Simulation summary

| Compound | Symmetry | Case | Theory | Remark | Result |
|---|---|---|---|---|---|
| aqueous protolysis reaction [V(NH<sub>3</sub>)(H<sub>2</sub>O)<sub>5</sub>]³⁺ ⇄ [V(NH<sub>3</sub>)(OH)(H<sub>2</sub>O)<sub>4</sub>]²⁺ + H⁺ | - | - | r2SCAN-D4/SMD//B3LYP-D4 with no outer waters and a literature proton hydration energy | the same calculation in ωB97M-V/SMD missed its lab check; the method's mean absolute error on like measurements is 4.0 log units | pK_a at 25 °C -7.4 |
| ordered Ga<sub>0.125</sub>Al<sub>0.875</sub>N | Cm, monoclinic | K<sub>Al</sub>, ordered alloy, Wyckoff position 2a, coordinated by 4 N at an average distance of 1.90 Å | DD-RSH-CAM | a lower state may be missing | emission bandwidth at 300 K for electron capture by a center of charge -1 0.62 eV |
| m-HfO<sub>2</sub> | - | F<sub>i</sub>-Y<sub>Hf</sub> pair, global-minimum configuration found for each charge state | DFT-r2SCAN | not checked against measurements | defect relaxation volume in charge state -2 at E<sub>F</sub> = E<sub>VBM</sub> 11.9 Å3; relaxation volume of the defect with charge -2, electron chemical potential at the CBM 10.1 Å3; dΔE_f/dε for (001) in-plane biaxial strain (positive in tension), q = -2, ε<sub>F</sub> = 0 at the VBM -131 meV/%; slope of defect formation energy vs. tensile strain, uniaxial stress along [100], charge -2, Fermi level at the valence band edge -92 meV/% |
| gaseous GaF2 | - | name: gallium difluoride | binary-encounter-Bethe (BEB) theory on G0W0 levels//ωB97X-D3(BJ) | not checked against measurements | incident electron energy at maximum ionization cross section 112 eV |
| NbN | P-6m2, hexagonal | Sb<sub>N</sub>, element-rich limits at μ<sub>i</sub> = μ<sub>i</sub>(pure element) or where a vacancy formation energy reaches zero, other compounds neglected | PBEsol on r2SCAN geometries | not checked against measurements | solution energy of Sb under Nb-rich conditions, relative to bulk Sb 7.43 eV; solution energy of Sb under N-rich conditions, relative to bulk Sb 10.09 eV |
| amorphous SiO<sub>2</sub> surface with 4.1 OH groups per nm² | - | band of the wag of CH2 bonded to C and N (mixed with the umbrella of CH3 bonded to C; twist of CH2 bonded to C and N; one mode per cell) at the reacting site after the step O-H* + (O)2Hf(NEtMe)2* → (O)3Hf(NEtMe)* + HNEtMe (earlier: Hf(NEtMe)4 binds at O-H and loses NEtMe as HNEtMe, then the grafted group loses NEtMe as HNEtMe to another O-H), 1.5 nm² per periodic cell | r2SCAN+rVV10 | one small patch, and a learned potential made the glass; the product may have lower forms | band composition (share of the assigned motion) 44 % |
| polar orthorhombic (Pca21) Hf0.5Zr0.5O2 with Zn on 3.12% of the cation sites and compensating vacancies on 1.56% of the O sites | - | (001) film at +2% biaxial strain, one quasi-random Zr16Hf15ZnO63 cell, lowest unconstrained path found for polarization reversal in 32 formula units | DFT-r2SCAN | not checked against measurements; the path passes a structure below both polar states; its saddle is one of uniform reversal | switching barrier E<sub>b</sub> 11.7 meV per formula unit |
| amorphous-phase GeSe | - | reaction Ge-Ge + NH3 → Ge-NH2 + H-Ge of one molecule with one Ge-Ge bond, at one 2.5 Å bond picked for a low transition state and for a low product, with the attacked Ge bonded to 3 Se and 1 Ge, and the leaving Ge to 4 Ge at angles of 82°, 107° and 112° to the bond | rev-vdW-DF2 on r2SCAN+rVV10 geometries | the same calculation in r2SCAN+rVV10 missed its lab check on reaction energies; a learned potential made the glass | reaction energy relative to the gas-phase molecule and the pristine glass (negative = exothermic) 0.59 eV |